Calculated properties

formula, symmetry, theory, calculated band gap [eV], observed
rhombohedral Bi, No. 166, MVS, 0.00, "smallest direct gap 0.01 eV (semimetal, gap at L point, approximate)"